When one impact of a neutral 25 eV Ar atom on amorphous SiO$_2$ with 4.1 Si-CH$_3$ per nm² (0° incidence, line of flight 0.98 Å from a H atom sitting 1.2 Å above the top and 1.54 Å from another H atom sitting 1.4 Å above the top, T$_{slab}$ = 0 K, depths below the topmost host atom (negative above)) is calculated with r2SCAN molecular dynamics (remark: one trajectory, not a mean; a learned potential made the glass), the depth of the impinging particle after 1.2 fs of simulation time is -3.99 angstrom, the depth of the impinging particle after 7.1 fs of simulation time is -3.35 angstrom, the depth of the impinging particle after 13.1 fs of simulation time is -2.70 angstrom, the depth of the impinging particle after 19.4 fs of simulation time is -2.05 angstrom, the depth of the impinging particle after 26.3 fs of simulation time is -1.44 angstrom and the depth of the impinging particle after 34.9 fs of simulation time is -0.79 angstrom.